DFT results

| Crystal | System | Method | Remark | ¹⁷O C_Q [MHz] |
|---|---|---|---|---|
| amorphous InGaZnO4 | O atom (bonded to 2 Ga and 1 Zn; to 2 Ga and 2 Zn without the defect; 3.35 Å from the defect) at an O vacancy (charge +2; the missing O was bonded to 1 In, 1 Ga and 2 Zn; nearest metals Zn at 1.9 Å, Ga at 2.4 Å, Zn at 2.5 Å, In at 2.6 Å and Ga at 3.4 Å) | HSE06 on r2SCAN geometries | such values missed their lab check; a learned potential made the glass; includes a lasting rearrangement of the glass | -5.29 |